Calculated properties

At the r2SCAN+rVV10 level, single Hf atom on suspended single-layer 1T-HfSe$_2$ with one V_Se in the top face (remark: not checked against measurements; may not be converged; a trap on the path costs more to leave) shows an energy barrier for penetration through the sheet from above, measured from the landing site of 1.79 eV and an energy barrier for penetration through the sheet from below, measured from the landing site of 1.87 eV.

According to HSE06+rVV10 on r2SCAN+rVV10 geometries, one Cu atom on free-standing monolayer 1T-PtSe2 with one Pt vacancy (remark: not checked against measurements; may not be converged; a trap on the path costs more to leave; from below, a trap on the path costs more to leave; leaving the opening costs more) has an energy barrier for penetration through the sheet from below, measured from the landing site of 1.13 eV.

According to rev-vdW-DF2 on r2SCAN+rVV10 geometries, one Br atom on free-standing graphene with a divacancy whose 4 rim atoms are replaced by N (remark: r2SCAN+rVV10 missed the one such barrier measured; the atom probably desorbs more easily than it passes; partly strain, at r2SCAN+rVV10's lattice constant) has an activation energy for crossing the sheet from the site where it lands of 3.05 eV.

At the rev-vdW-DF2 on r2SCAN+rVV10 geometries level, one Cl atom on a free-standing hexagonal BN monolayer with one N atom and its three nearest neighbours removed and each of the 6 pore-edge atoms saturated by one H (remark: r2SCAN+rVV10 missed the one such barrier measured; the atom probably desorbs more easily than it passes; partly strain, at r2SCAN+rVV10's lattice constant) shows an activation energy for crossing the sheet from the site where it lands of 1.16 eV.

According to rev-vdW-DF2 on r2SCAN+rVV10 geometries, single N atom on free-standing 1L h-BN with a 21.8° 5–7 tilt grain boundary and B–B bonds (the relaxed defect's two sides differ, and one is called the upper) (remark: r2SCAN+rVV10 missed the one such barrier measured; bonds of the sheet break open; only between two bound sites, not for getting free; leaving the opening costs more; changing places with one of the sheet's atoms may be far easier; partly strain, at r2SCAN+rVV10's lattice constant) has a penetration barrier from the landing site, approaching from above of 2.83 eV and a penetration barrier from the landing site, approaching from below of 1.75 eV.

According to RPBE on r2SCAN+rVV10 geometries, isolated Ca atom on free-standing monolayer 1H-MoS$_2$ with one Re-for-Mo substitution (remark: not checked against measurements) has a permeation barrier across the sheet, referenced to the landing site of 5.96 eV.

At the rev-vdW-DF2 on r2SCAN+rVV10 geometries level, one Ca atom on defect-free freestanding single-layer 1H-MoSe$_2$ (remark: not checked against measurements; assumes that the spin changes freely) shows a permeation barrier across the sheet, referenced to the landing site of 3.79 eV.

According to r2SCAN+rVV10, Re single atom on a free-standing 1H-WSe$_2$ monolayer with a single O-for-Se substitution in the top Se layer (remark: not checked against measurements; a trap on the path costs more to leave; leaving the opening costs more) has an energy barrier for penetration through the sheet from above, measured from the landing site of 0.11 eV and an energy barrier for penetration through the sheet from below, measured from the landing site of 1.35 eV.

According to HSE06+rVV10 on r2SCAN+rVV10 geometries, single Cs atom on freestanding 1H-MoTe$_2$ monolayer with one Te vacancy in the top Te layer (remark: not checked against measurements) has an energy barrier for penetration through the sheet from above, measured from the landing site of 5.35 eV and an energy barrier for penetration through the sheet from below, measured from the landing site of 5.19 eV.

According to rev-vdW-DF2 on r2SCAN+rVV10 geometries, one Cs atom on free-standing monolayer h-BN with a six-atom hole (one ring) (remark: not checked against measurements; leaving the opening costs more) has a permeation barrier across the sheet, referenced to the landing site of 0.27 eV.

According to RPBE on r2SCAN+rVV10 geometries, one Ca atom on free-standing monolayer 1T-SnS2 with one S vacancy in the upper face (remark: not checked against measurements; a trap on the path costs more to leave; from below, a trap on the path costs more to leave) has an energy barrier for penetration through the sheet from above, measured from the landing site of 0.65 eV and an energy barrier for penetration through the sheet from below, measured from the landing site of 1.10 eV.

According to rev-vdW-DF2 on r2SCAN+rVV10 geometries, single Cs atom on suspended single-layer 1T-HfS$_2$ with one V_S in the top face (remark: not checked against measurements; may not be converged) has an energy barrier for penetration through the sheet from above, measured from the landing site of 5.74 eV and an energy barrier for penetration through the sheet from below, measured from the landing site of 5.69 eV.